DFT results

w-AlN, Co substituting for Al (Co_Al), q = +2
functional: PBEsol (partly with r²SCAN force constants) + T-matrix
remark: not checked against measurements; the defect's scattering is probably a little low; a charged defect's resonance can depend on the cell's size; from a small supercell, whose images affect the defect strongly
lowest-lying phonon scattering resonance frequency, phase-shift derived, sharp or broad: 5.8 THz

diamond cubic Si, substitutional Fe dopant (Fe_Si), q = -1, 1 unpaired spin
functional: PBEsol (partly with r²SCAN force constants) + T-matrix
remark: not checked against measurements; leaves out scattering by the defect's spin or reorientation; rough, as its electronic state depends on the k-points
lowest-lying phonon scattering resonance frequency, phase-shift derived, sharp or broad: 1.6 THz